Computed values

* La1 O2 Rb1 (space group R-3m, No. 166): r2SCAN density ρ 5.38 g/cm^3, decomposition energy ΔE<sub>d</sub> (compound minus competing phases) -102 meV per atom, E<sub>coh</sub> 5.42 eV per atom